{"formula": "ordered CdTe0.5Se0.5", "sg": "No. 26", "xc": "HSE06 hybrid DFT", "mean electron effective mass [m_e]": 0.10}